DFT results

free-standing (-111) slab of monoclinic (P21/c) ZrO2 with 6 cation layers, with 2 H2O taken up on each face, doped with 1 Al for Zr and 1 interstitial H per 44 Å² cell, dopants in the outermost cation layer by r²SCAN+rVV10 (remark: this method missed its lab check) → dopant segregation energy referenced to the central layers of the film (negative values favour segregation) -0.926 eV per Al